r²SCAN+rVV10 predicts that Sn6PSe3S2 in C2/m, No. 12 has an unscreened Drude plasma energy of 3.84 eV, a minimum Drude plasma frequency over polarization directions of 3.62 eV, a lowest plasmon excitation energy of 16.02 eV, an absorptance averaged over the solar spectrum in the opaque limit of 44 %, a T_lum (film thickness 10 nm) of 10 % and a width of the hyperbolic region of 0.00 eV.